{"formula": "ZrWN2", "sg": "P-6m2", "case": "neutral N interstitial, 32-atom cell", "xc": "DFT-HSE06", "electronic DOS in a window of about ±0.4 eV centered on the Fermi energy [states/eV per atom]": 0.282}
{"formula": "hexagonal lanthanum(III) bromide", "sg": "P6₃/m", "case": "(0001) surface, 6.7 Å film", "xc": "DFT-HSE06", "ionization energy [eV]": 7.3}